Computed values

inverse Heusler Fe2CoGe, +2% biaxial strain parallel to (110) by LDA -> atomic volume 11.1 Å³/atom